First-principles data

When a two-dimensional (2D) nanosheet of CBiO3 is calculated with r²SCAN+D4, the ionization potential (IP) is 5.6 eV.